Calculated properties

Q: What does DFT (r2SCAN) give for K7Nb(SO4)6 in R-3?
A: The electron DOS effective mass is 29 m0, the NC (300 K) is 4e+21 per cm³, the energy separation between the two lowest conduction bands is 0.00 eV, the effective hole mass for density of states calculations is 34 m0, the NV (300 K) is 4.9e+21 per cm³ and the E(VB) − E(VB−1) is 0.00 eV.